First-principles data

compound	symmetry	system	method	remark	result
Ni3CuZn4	P4/mmm, No. 123	(201)-oriented surface	RPBE	relaxed again to a volume 8% larger than its try's	RPBE ΔE_ads(*H) -0.35 eV; adsorption energy of CH3 calculated with the RPBE functional 1.07 eV; H adsorption energy minus CH3 adsorption energy (RPBE) -1.42 eV
KSrI2F	P4/nmm, No. 129	-	optB86b-vdW	-	formation energy from the elements -2.34 eV per atom
NiGe64	R-3m	-	r2SCAN meta-GGA	-	modulus of rigidity (G) 53 GPa; Young's modulus of elasticity 128 GPa
LaSbS3	P21/c	(100) surface	the study of adsorption in HSE06 (starting from r2SCAN+rVV10's structures)	-	HSE06 adsorption energy of H 0.71 eV
RhPd3ZnIn3	R-3m, No. 166	(01-12)-oriented surface	r2SCAN meta-GGA	-	surface energy γ 1.08 J m-2
Mg2PtTi2O8	C2/m, No. 12	-	HSE06 hybrid DFT	-	mean atomic volume 11.2 Å^3/atom
BeSiAs2	Pna21, No. 33	(010)-oriented surface	r2SCAN meta-GGA	-	surface energy γ 0.79 J m-2
ZnBe8(SeO5)(SeO4)8	P1, No. 1	-	G0W0 with the Bethe-Salpeter equation (from r2SCAN)	-	calculated optical band gap (G0W0-BSE) 4.08 eV; calculated binding energy of the exciton associated with the optical gap 2.41 eV
ZnVO3F	C2/m, No. 12	-	r2SCAN+rVV10	-	modulus of rigidity (G) 35 GPa; Young's modulus of elasticity 89 GPa
CrOF	Pmmn, No. 59	-	r2SCAN+U+rVV10	-	energy cost of exfoliation per unit area (ΔE_exf) 26.7 meV Å⁻²
Rb2Ba3RhTa3O13	Cmcm, No. 63	-	r2SCAN+rVV10	-	K_0 128 GPa
Ca4Sb2Te	I-42d, No. 122	neutral tellurium vacancy	r2SCAN+rVV10	-	change in net spin moment caused by a single vacancy 0.00 Bohr magnetons